DFT results

- monoclinic SrGeP2 [C2/c, monoclinic]: r2SCAN meta-GGA volume 24.3 Å³/atom